Q: What does DFT-PBEsol give for a (100) slab of NbHfO4 (I-4m2) (film thickness 4.0 Å)?
A: The density of states within about 0.2 eV of the Fermi level is 0.414 states/eV per atom.

Task: estimate the rSCAN result for FeMn (Pm-3m).
Answer: density of states within about 0.2 eV of the Fermi level 0.958 states/eV per atom, mean Fermi velocity 3.749 10⁵ m/s, spin polarisation near the Fermi level 51.05 % and largest spin moment on one atom 1.819 μB

Task: estimate the DFT-PBEsol result for Al4CuPt (P4/mmm).
Answer: density of states within about 0.2 eV of the Fermi level 0.343 states/eV per atom, shear modulus (Hill average) 45.31 GPa, Young's modulus (Hill average) 120.5 GPa, elastic constant C11 178.2 GPa, elastic constant C12 78.49 GPa and elastic constant C13 93.55 GPa

Q: What does AM05 give for a (010) slab of CrTaHfN3 (Imm2) (film thickness 8.7 Å)?
A: The density of states within about 0.2 eV of the Fermi level is 0.287 states/eV per atom, the spin polarisation near the Fermi level is -31.83 % and the largest spin moment on one atom is 2.398 μB.

Q: What does RPBE give for a nanosheet of NbHfS4 (P2/m) (N = 2 layers)?
A: The density of states within about 0.2 eV of the Fermi level is 0.407 states/eV per atom.

Task: estimate the DFT (LDA) result for InAg (P-6m2).
Answer: density of states within about 0.2 eV of the Fermi level 0.265 states/eV per atom and mean Fermi velocity 11.69 10⁵ m/s

Task: estimate the DFT-PBEsol result for a (10-10) slab of AlRhTh (P-62m) (film thickness 18.4 Å).
Answer: density of states within about 0.2 eV of the Fermi level 0.704 states/eV per atom

Task: estimate the DFT-PBE result for a (100) film of Na2Au3 (about 7 Å thick, with Ni for the outermost Au) (remark: doubtful).
Answer: density of states within about 0.2 eV of the Fermi level 1.158 states/eV per atom

Q: What does DFT (LDA) give for a (100) slab of FeB-type HfSi (Pnma) (film thickness 13.6 Å) (remark: doubtful: the k-mesh, or the interpolation on it, may be too coarse)?
A: The density of states within about 0.2 eV of the Fermi level is 0.443 states/eV per atom.

Q: What does DFT-PBE give for a (001) slab of TaSi2 (I4/mmm) (film thickness 8.2 Å)?
A: The density of states within about 0.2 eV of the Fermi level is 0.385 states/eV per atom.

Q: What does DFT (LDA) give for 3R-NbS2?
A: The density of states within about 0.2 eV of the Fermi level is 0.940 states/eV per atom and the mean Fermi velocity is 2.284 10⁵ m/s.

Task: estimate the PBE+D3(BJ) result for a nanosheet of 2H-VS2 (N = 4 layers).
Answer: density of states within about 0.2 eV of the Fermi level 0.389 states/eV per atom, spin polarisation near the Fermi level -29.06 % and largest spin moment on one atom 0.781 μB

Task: estimate the PBE+D2 result for Pd2CaSi2 (I4/mmm).
Answer: density of states within about 0.2 eV of the Fermi level 0.517 states/eV per atom

Task: estimate the SCC-DFTB (tight binding) result for a (10-10) slab of 4H hexagonal Ag (film thickness 4.9 Å) (remark: doubtful).
Answer: density of states within about 0.2 eV of the Fermi level 0.282 states/eV per atom

Task: estimate the RPBE result for a (100) slab of Fe2BaPAs (I4mm) (film thickness 7.8 Å) (remark: doubtful).
Answer: density of states within about 0.2 eV of the Fermi level 1.450 states/eV per atom

Q: What does DFT-PBEsol give for a (0001) slab of CrSi2-type TaGe2 (film thickness 11.2 Å) (remark: doubtful: the cell's symmetry or starting geometry may have kept it from a lower structure)?
A: The density of states within about 0.2 eV of the Fermi level is 0.707 states/eV per atom.

Task: estimate the r²SCAN+rVV10 result for Mn2CoFe (F-43m).
Answer: density of states within about 0.2 eV of the Fermi level 0.789 states/eV per atom, mean Fermi velocity 3.153 10⁵ m/s, spin polarisation near the Fermi level -60.90 % and largest spin moment on one atom 3.685 μB

Q: What does DFT-PBEsol give for a (11-20) slab of hcp Cu (P63/mmc) (film thickness 6.4 Å)?
A: The density of states within about 0.2 eV of the Fermi level is 0.315 states/eV per atom.

Task: estimate the PBE+rVV10L result for HfTaTe4 (P2/m).
Answer: density of states within about 0.2 eV of the Fermi level 0.492 states/eV per atom

Q: What does DFT (LDA) give for ThCr2Si2-type Co2SrP2 (I4/mmm)?
A: The density of states within about 0.2 eV of the Fermi level is 0.807 states/eV per atom, the spin polarisation near the Fermi level is 20.55 % and the largest spin moment on one atom is 0.266 μB.

Q: What does DFT (r2SCAN) give for a (001) slab of MoW2 (I4/mmm) (film thickness 9.4 Å)?
A: The density of states within about 0.2 eV of the Fermi level is 0.992 states/eV per atom.

Q: What does DFT-PBE give for a (11-20) slab of TaVC2 (R-3m) (film thickness 4.6 Å)?
A: The density of states within about 0.2 eV of the Fermi level is 0.634 states/eV per atom.

Q: What does DFT (r2SCAN) give for CuCsCl2Br (Cmcm)?
A: The density of states within about 0.2 eV of the Fermi level is 0.595 states/eV per atom, the spin polarisation near the Fermi level is -99.51 % and the largest spin moment on one atom is 0.564 μB.

Task: estimate the DFT-PBE result for the (0001) surface of BaPb3 (R-3m) (14.3 Å film).
Answer: density of states within about 0.2 eV of the Fermi level 0.435 states/eV per atom

Task: estimate the PBE+D3(BJ) result for a nanosheet of 2H-TaS2 (N = 5 layers).
Answer: density of states within about 0.2 eV of the Fermi level 0.746 states/eV per atom

Task: estimate the DFT (r2SCAN) result for a (001) slab of CrB-type WB (film thickness 6.2 Å).
Answer: density of states within about 0.2 eV of the Fermi level 0.558 states/eV per atom

Task: estimate the DFT-PBE result for the (11-20) surface of AgAl (P-6m2) (8.9 Å film).
Answer: density of states within about 0.2 eV of the Fermi level 0.370 states/eV per atom

Q: What does DFT (LDA) give for a (010) slab of ordered Zr0.5Ti0.5Ge (Amm2) (film thickness 5.8 Å)?
A: The density of states within about 0.2 eV of the Fermi level is 0.756 states/eV per atom.

Q: What does DFT-PBEsol give for a (100) slab of MgAuCa6 (C2/m) (film thickness 11.8 Å)?
A: The density of states within about 0.2 eV of the Fermi level is 0.890 states/eV per atom.

Task: estimate the DFT-PBE result for a (110) slab of Al3NiPtCo (C2/m) (film thickness 14.6 Å).
Answer: density of states within about 0.2 eV of the Fermi level 0.510 states/eV per atom, spin polarisation near the Fermi level -0.68 % and largest spin moment on one atom 0.529 μB

Task: estimate the DFT (LDA) result for a (11-20) slab of CSi7 (R3m) (film thickness 7.3 Å).
Answer: density of states within about 0.2 eV of the Fermi level 0.233 states/eV per atom

Task: estimate the WC result for a (001) slab of fcc Ti (film thickness 8.2 Å).
Answer: density of states within about 0.2 eV of the Fermi level 1.678 states/eV per atom